We ran optB86b-vdW on InAlTe₂ in P3m1 and found that its calculated density is 4.86 g/cm³ and its E_hull (compound itself excluded from the hull) is 133 meV per atom.
When BaFe4As4 in P4/mmm is calculated with PBEsol, the calculated density is 6.61 g/cm³, the E_hull (compound itself excluded from the hull) is 156 meV per atom and the density of states at the Fermi level is 0.65 per eV per atom.
We ran r2SCAN+rVV10 on TiV₂Se₃ in P6₃/mmc and found that its calculated density is 5.82 g/cm³, its E_hull (compound itself excluded from the hull) is 37 meV per atom and its cohesive energy E_c is 4.93 eV atom⁻¹.
When TaW₄C₅ in R3m is calculated with r2SCAN, the E_f is -0.2 eV atom⁻¹.
When CaRuO₄ in Pbcn is calculated with r2SCAN, the V/N is 13 Å³ per atom.
When ScGe₃As₅ in R3m is calculated with r2SCAN+rVV10, the E_f is -0.3 eV atom⁻¹.
We ran r2SCAN+rVV10 on Ru₃P₄ in Pmn2₁ and found that its magnetic moment is 0.0 μB per atom.
We ran PBEsol on zinc-blende MnN and found that its theoretical band gap is 0.0 eV.
When Ga3SbTe3 in R3m is calculated with r2SCAN+rVV10, the calculated density is 5.63 g/cm³, the E_hull (compound itself excluded from the hull) is 42 meV per atom and the cohesive energy E_c is 3.09 eV atom⁻¹.
We ran r2SCAN on Ta₃In in Pm3̄n and found that its calculated density is 14.68 g/cm³, its cohesive energy E_c is 6.49 eV atom⁻¹ and its density of states at the Fermi level is 1.596 per eV per atom.
We ran r2SCAN on BaMn3FeF11 in R3c and found that its calculated density is 4.10 g/cm³, its E_hull (compound itself excluded from the hull) is 29 meV per atom and its cohesive energy E_c is 4.70 eV atom⁻¹.
We ran r2SCAN+rVV10 on Bi₂GeS₅ in R3̄m and found that its calculated density is 5.72 g/cm³, its E_hull (compound itself excluded from the hull) is 185 meV per atom, its cohesive energy E_c is 3.32 eV atom⁻¹ and its density of states at the Fermi level is 0.07 per eV per atom.
When NbFeNiAs in Cmcm is calculated with r2SCAN+rVV10, the calculated density is 8.39 g/cm³, the E_hull (compound itself excluded from the hull) is 90 meV per atom, the cohesive energy E_c is 5.29 eV atom⁻¹ and the density of states at the Fermi level is 0.59 per eV per atom.
When In2Sn2S5 in C2/m is calculated with r2SCAN+rVV10, the V/N is 24 Å³ per atom.
When TlCuSiTe₃ in P222₁ is calculated with r2SCAN+rVV10, the E_f is -0.1 eV atom⁻¹.
We ran r2SCAN+rVV10 on WSbO5 in P21/c and found that its E_f is -2.0 eV atom⁻¹.
When In₂GeTe₄ in P2₁/m is calculated with r2SCAN+rVV10, the V/N is 33 Å³ per atom.
We ran r2SCAN on WRe₂C₂(101̄0) surface in P6₃/mmc and found that its γ_surf is 3.8 J m-2.
We ran r2SCAN+rVV10 on LiGa(CO₃)₂·10H₂O in P1̄ and found that its shear elastic modulus is 16 GPa and its elastic modulus is 41 GPa.
We ran r2SCAN on Cr₂Ge in P3̄m1 and found that its highest magnetic moment on any atom is 3.05 μ_B, its magnetic polarization J is 0.00 T and its E(lowest non-FM order) − E(FM) is -388 meV per magnetic atom.
When ScAlZrSe₅ in C2/m is calculated with r2SCAN+rVV10, the calculated density is 4.56 g/cm³, the E_hull (compound itself excluded from the hull) is 30 meV per atom and the cohesive energy E_c is 4.92 eV atom⁻¹.
We ran r2SCAN on NiAlSb in F4̄3m and found that its E_f is -0.4 eV atom⁻¹.
When BaCu₃PSe₅ in P1̄ is calculated with r2SCAN, the V/N is 24 Å³ per atom.
We ran r2SCAN on Mg₃NbFeCo(111) surface in F4̄3m and found that its γ_surf is 1.2 J m-2.
We ran r2SCAN on Ti3Mo2N5 in R-3m and found that its E_f is -1.2 eV atom⁻¹.
When TlCu₃Ti₂Te₅ in Cmcm is calculated with r2SCAN, the V/N is 25 Å³ per atom.
When NaSrAs in P4/nmm is calculated with HSE06, the theoretical band gap is 1.4 eV.
We ran r2SCAN on SrCu6O8 in Fm-3m and found that its E_f is -0.9 eV atom⁻¹.
We ran the learned potential PET-MAD, at its own relaxed structure and not DFT's on Ta₂SnAs₃ in Cm and found that its V_0 (MLIP-relaxed structure) is 19.26 Å³ per atom, its formation energy from a machine learning potential at its own optimized geometries is -0.384 eV atom⁻¹ and its ΔE_MLIP vs. competing phases (all phases MLIP-relaxed) is 88 meV per atom.
When the (0001) facet of tistarite (Ti₂O₃) is calculated with r2SCAN, the γ_surf is 1.8 J m-2.
When CrNbVO₆ in P4̄2₁m is calculated with r2SCAN+U, the V/N is 11 Å³ per atom.
When the (201) surface of ZrNbSi in Pnma is calculated with r2SCAN, the γ_surf is 2.5 J m-2.